formula; system; theory; remark; harmonic wavenumber [cm-1]
bare Mo(110); "band of the antisymmetric deformation of CH3 bonded to three Mo (mixed with the umbrella of CH3 bonded to three Mo; the lower in wavenumber of 2 such; one mode per cell) at the reacting site after the step NMe2* → NMe* + CH3* (earlier: NMe2 is adsorbed alone), 1.1 nm² cell"; rev-vdW-DF2; "such values missed their lab check in r2SCAN+rVV10; the product may have lower forms"; 1253